Calculated properties

LDA run on ordered YTe0.5Se0.5 (R3m, no. 160), P-on-Se substitution, 1 in 7 finished: density of electronic states g(E) within roughly 0.4 eV on either side of the Fermi level = 0.303 states/eV per atom
rev-vdW-DF2 run on TiSe2 (P-3c1), sheet, 2 layers finished: density of electronic states g(E) within roughly 0.2 eV on either side of the Fermi level = 0.190 states/eV per atom
r2SCAN+rVV10 run on Cd2Hg2SSe3 (P3m1) finished: calculated gap between the highest occupied and lowest unoccupied levels = 0.071 eV
PBEsol run on Au-Ga-Sn compound Au3GaSn (P2_1/m, no. 11), (0 1 0) face, 4.2 Å film finished: density of electronic states g(E) within roughly 0.2 eV on either side of the Fermi level = 0.428 states/eV per atom
HSE06 run on Mg2Cd2HgTe5 (Imm2), (100) surface, 6.9 Å film finished: IP = 5.86 eV
LDA run on Ga5PAs3Sb (Cm), (010) surface, 8.1 Å film finished: electron affinity = 4.09 eV
RS-DDH run on CdInPS (R3m), Au substituting for Cd, 1 in 7 (remark: doubtful) finished: total magnetization of the cell = 1 μB
LDA run on niobium iridium palladium silicide (Nb4IrPd3Si4) (Pm, no. 6), neutral antisite Pd on the Nb sublattice (site 2 of 4), 24-atom cell, from the pure elements (remark: doubtful: it includes the strain energy of another functional's geometry) finished: ΔEf = 0.95 eV
HSE06 run on ordered ScIn0.8Ga0.2 (P4/mmm, no. 123), (1 1 0) face, 9.0 Å film finished: calculated Eg = 0.00 eV
HSE06 run on BaSrCa2Cu (P2/m), Lu substituting for Ba, 1 in 6 finished: energy of substitution = 1.10 eV
PET-OMat-S (machine-learned potential) run on NiCu2Al3 (P4/mmm) finished: bulk modulus B = 132 GPa
HSE06 run on V-Mn-Al compound VMnAl2 (F-43m, no. 216) finished: calculated minimum direct band gap = 0.683 eV, hole effective mass (harmonic mean over directions) = 0.449 m_0
GAM run on Y-Zr-Zn compound YZr2Zn9 (C2/m, no. 12), Na-on-Zr substitution, 1 in 6 (remark: doubtful: it includes the strain energy of another functional's geometry) finished: energy of substitution = 2.44 eV
r²SCAN run on ordered Zr0.25Ti0.75PtPd2 (I4/mmm, no. 139) finished: calculated Eg = 0.00 eV
SOGGA run on BaAg (Pnma), (010) surface, 4.9 Å film (remark: doubtful) finished: vacuum work function = 2.50 eV
PET-OMat-S (machine-learned potential) run on Zr2VTe4 (C2/m) (remark: without LO-TO splitting) finished: maximum zone-center phonon frequency (no LO-TO splitting) = 213 1/cm
HSE06 run on As7O24SbZn12 (P1, no. 1) finished: calculated Eg = 4.88 eV
vdW-DF-cx run on ordered Cs0.5Rb0.5HBr2 (I422, no. 97) finished: enthalpy of formation = -1.42 eV/atom
PBEsol run on RbVCl6 (Imm2) (remark: doubtful) finished: hole effective mass (harmonic mean over directions) = 1.683 m_0
HSE06 run on ordered InP0.125As0.875 (Cm, no. 8), Sn-on-In substitution (site 5 of 8), 1 in 16 (remark: doubtful) finished: energy of substitution = 1.25 eV
HISS+SOC run on Ag2HgSe3SiTe (Cm, no. 8), (0 1 0) face, 16.7 Å film finished: calculated minimum direct band gap = 1.767 eV
HSE06 run on Mg6InAl (P4/mmm), Mn substituting for Mg (next to 4 In and 8 Mg), 1 in 24 finished: density of electronic states g(E) within roughly 0.4 eV on either side of the Fermi level = 0.371 states/eV per atom, spin polarisation of the electronic states near the Fermi level = -3.05 %, maximum spin magnetic moment on a single atom = 4.577 μB
WC run on AsBiCa4O (I4mm, no. 107), N-on-O substitution, 1 in 5 (remark: doubtful: it includes the strain energy of another functional's geometry) finished: energy of substitution = 4.16 eV
HSEsol run on U-Co-Ga compound UCoGa5 (P4/mmm, no. 123), Ir-on-Co substitution, 1 in 4 finished: density of electronic states g(E) within roughly 0.4 eV on either side of the Fermi level = 0.383 states/eV per atom
PBEsol run on W2Mo2Co (P1) finished: density of electronic states g(E) within roughly 0.4 eV on either side of the Fermi level = 0.991 states/eV per atom, spin polarisation of the electronic states near the Fermi level = -11.71 %, maximum spin magnetic moment on a single atom = 1.248 μB
PBEsol run on MAX-phase CGaTi2, Pb-on-Ti substitution, 1 in 16 finished: energy of substitution = 4.90 eV
r2SCAN+SOC run on Zn-In-Sn compound ZnInSn (F-43m, no. 216) finished: density of electronic states g(E) within roughly 0.4 eV on either side of the Fermi level = 0.414 states/eV per atom
r²SCAN run on anticotunnite Mg2Si, Ge-on-Si substitution, 1 in 16 finished: density of electronic states g(E) within roughly 0.4 eV on either side of the Fermi level = 0.168 states/eV per atom
HSE06 run on LiCl2 (P-1), (100) surface, 14.0 Å film finished: IP = 8.07 eV
MACE-MPA-0 (machine-learned potential) run on ordered Sr0.2Ca0.8S (C2/m, no. 12), neutral S vacancy (next to 5 Ca and 1 Sr), 30-atom cell, from the pure elements finished: ΔEf = 4.59 eV
SevenNet-l3i5 (machine-learned potential) run on Pd-Ni-Pt compound Pd8NiPt3 (P1, no. 1) finished: elastic Debye temperature θD = 264.6 K
PBEsol run on silver tantalum sulfide (AgTaS3) (Cmcm, no. 63), Mg-on-Ag substitution, 1 in 6 finished: density of electronic states g(E) within roughly 0.4 eV on either side of the Fermi level = 0.148 states/eV per atom